amorphous In-Zn-O with In:Zn = 2:1, Zn atom (bonded to 4 O at 1.90 to 2.10 Å), no defects, quench #2 by r2SCAN (remark: such values missed their lab check; a learned potential made the glass) => ⁶⁷Zn NQCC (C_Q) 19.6 MHz, ηQ 0.78
GaInZnO₄ [R3m, rhombohedral], H interstitial by DD-RSH-CAM (remark: a lower state may be missing; this method missed its lab check) => upper limit of the stable charge-state range 1 e, lowest stable charge state 0.00 e
gas-phase dissociative electron attachment e⁻ + AlMeCl → AlCl⁻ + CH3 by B2GP-PLYP-D3(BJ)//ωB97X-D3(BJ) (remark: not checked against measurements) => thermochemical threshold Eth(0 K) 1.34 eV
the gas-phase dissociative ionization e⁻ + Nb(O)H2 → Nb(O)H + H⁺ + 2 e⁻ by PBE0-D3(BJ)//ωB97X-D3(BJ) (remark: not checked against measurements) => thermochemical threshold Eth(0 K) 16.40 eV
a-In–Ga–Zn–O with cation ratio In:Ga:Zn = 1:3:2, O atom (bonded to 2 Ga and 1 Zn at 1.81 to 2.07 Å) (the higher in coupling of 2 such), no defects, quench #7 by r2SCAN (remark: such values missed their lab check; a learned potential made the glass) => oxygen-17 quadrupolar coupling C_Q 5.31 MHz, ηQ 0.68
surface reaction MoCl₄(ads) + BH₂(ads) → MoCl₃(ads) + BH₂Cl(ads) on Mo(110) by rev-vdW-DF2 (remark: this method missed its lab check; only an estimate, as no saddle converged; the top lies below the separated reactants or products) => activation energy relative to the separately adsorbed reactants 1.09 eV
a-In–Ga–Zn–O with cation ratio In:Ga:Zn = 1:3:6, O atom (neighbours Zn at 1.93 Å (which has 4 O), Zn at 1.95 Å (4 O), Zn at 2.01 Å (5 O), In at 2.45 Å (4 O); 3.71 Å from the defect) at an O vacancy holding one H (charge -1; as H on metal; the missing O was bonded to 1 In, 1 Ga and 2 Zn; nearest metals Ga at 1.9 Å, Zn at 2.0 Å, Zn at 2.3 Å, In at 2.9 Å and Zn at 3.5 Å) by HSE06 ΔSCF on r²SCAN geometries (remark: not checked against measurements; a learned potential made the glass; it may ionize in a larger cell; metals trap two of the electrons, and in HSE06 such forms are almost never as stable as charge +1; without the cell's charged background, about 0.2 eV higher per unit of positive charge) => O 1s binding energy relative to the average for oxygen in the defect-free film -1.16 eV
bare tungsten(110), reaction [S]* + Zr(NMe2)4 → NMe2* + [S]Zr(NMe2)3* (Zr(NMe2)4 = tetrakis(dimethylamido)zirconium) at a full inhibitor layer of butanethiol (bound by BuSH → C4H9* + S* + ½ H2; 2.7 per nm²), in-plane cell area 1.48 nm² by r²SCAN+rVV10 (remark: not checked against measurements; from a constrained structure, not a true saddle) => ETS − E(separated reactants) 0.28 eV, transition-state energy relative to the adsorbed state 0.84 eV